Computed values

formula	symmetry	system	method	E_vac − E_F [eV]
orthorhombic RuGaAl intermetallic	Fdd2	(010)-oriented surface	r2SCAN	4.5